Simulation summary

LAK on r2SCAN geometries run on amorphous InGaZnO4 of low density (4.75 g/cm³), Zn atom (bonded to 5 O; 2.93 Å from the defect) at interstitial H (charge -1; as H on metal; nearest metals Ga at 1.6 Å, In at 2.9 Å, Zn at 2.9 Å, In at 3.1 Å and Zn at 3.1 Å) (remark: such values missed their lab check; a learned potential made the glass; the structure isn't a minimum in HSE06; usually not the lowest form at this charge; includes a lasting rearrangement of the glass) finished: quadrupole coupling C_Q of ⁶⁷Zn = 17.4 MHz